{"compound": "CFeO2Pb", "space_group": "P4/mmm", "method": "PBE", "total magnetic moment per atom [μ_B/atom]": 0.32}
{"compound": "MnO6Se2", "space_group": "P21/c", "method": "PBEsol", "total magnetic moment per atom [μ_B/atom]": 0.33}
{"compound": "GdYAs2", "space_group": "R-3m", "method": "PBE", "total magnetic moment per atom [μ_B/atom]": 1.74}
{"compound": "CdCu3O8SiSn", "space_group": "R3m", "system": "-2% biaxial strain in the (0001) plane", "method": "HSE06", "total magnetic moment per atom [μ_B/atom]": 0.21}